Simulation summary

Calculations on Ir2Ta (#65) with PET-OMat-S (machine-learned potential) yield a GH of 136.9 GPa, a Young's modulus E in the Hill approximation of 355.0 GPa, a VRH Poisson's ratio of 0.296, a longitudinal sound velocity vl (polycrystalline) of 4.842 km s⁻¹, an aggregate shear-wave velocity VS of 2.606 km s⁻¹ and an elastic-constant Debye temperature TD of 347.3 K.